Calculated properties

PBEsol+DMFT gives a (110)-oriented surface of tetragonal Zn3CoTi4 [No. 123] (6.4 Å thick layer) a maximum dynamically screened moment of a d shell in the paramagnetic state of 0.724 μB, a maximum short-time (τ = 0) d-shell moment of 1.879 μB and a QP mass enhancement of 1.515.

PBEsol+DMFT predicts that a (110)-oriented surface of cubic GaCuNiRh [No. 216] (4.1 Å thick layer) has a maximum dynamically screened moment of a d shell in the paramagnetic state of 0.264 μB, a maximum short-time (τ = 0) d-shell moment of 1.146 μB and a QP mass enhancement of 1.480.

PBEsol+DMFT predicts that orthorhombic Pt3Ni5Zr [No. 44] has a maximum dynamically screened moment of a d shell in the paramagnetic state of 0.338 μB, a maximum short-time (τ = 0) d-shell moment of 1.042 μB and a QP mass enhancement of 1.958.

PBEsol+DMFT predicts that Ni7Ge [Fm-3m] has a maximum dynamically screened moment of a d shell in the paramagnetic state of 0.287 μB and a maximum short-time (τ = 0) d-shell moment of 1.046 μB.

PBEsol+DMFT gives the (100) surface of LaMn2GeSi [I4mm] (4.0 Å film) a maximum dynamically screened moment of a d shell in the paramagnetic state of 3.275 μB and a maximum short-time (τ = 0) d-shell moment of 3.479 μB.

PBEsol+DMFT gives I substituting for Te in WMoS3Te [R3m] (1 in 4) a maximum dynamically screened moment of a d shell in the paramagnetic state of 0.127 μB and a maximum short-time (τ = 0) d-shell moment of 1.769 μB.

PBEsol+DMFT gives the (110) surface of MnFe2CoNi2 [P4/mmm] (5.2 Å film) a maximum dynamically screened moment of a d shell in the paramagnetic state of 3.891 μB and a maximum short-time (τ = 0) d-shell moment of 3.976 μB.

PBEsol+DMFT gives Sc5RuAu4 [P4/mmm] a maximum dynamically screened moment of a d shell in the paramagnetic state of 0.031 μB and a maximum short-time (τ = 0) d-shell moment of 1.436 μB.

PBEsol+DMFT gives a (001)-oriented surface of tetragonal MnTiSc2Si2 [No. 115] (14.1 Å thick layer) a maximum dynamically screened moment of a d shell in the paramagnetic state of 1.141 μB, a maximum short-time (τ = 0) d-shell moment of 2.268 μB and a QP mass enhancement of 1.708.

PBEsol+DMFT predicts that substitutional Pd on the Al site (Pd_Al) in wurtzite aluminum nitride [No. 186] (1 of 36 replaced) has a maximum dynamically screened moment of a d shell in the paramagnetic state of 1.438 μB and a maximum short-time (τ = 0) d-shell moment of 1.645 μB.

PBEsol+DMFT gives a (010)-oriented surface of orthorhombic CoNbAs [No. 62] (5.6 Å thick layer) a maximum dynamically screened moment of a d shell in the paramagnetic state of 0.301 μB, a maximum short-time (τ = 0) d-shell moment of 1.768 μB and a QP mass enhancement of 1.407.

PBEsol+DMFT gives substitutional Fe on the Cr site (Fe_Cr) (site 1 of 2) in monoclinic CrCaF5 [No. 12] (1 of 4 replaced) a maximum dynamically screened moment of a d shell in the paramagnetic state of 4.827 μB and a maximum short-time (τ = 0) d-shell moment of 4.843 μB.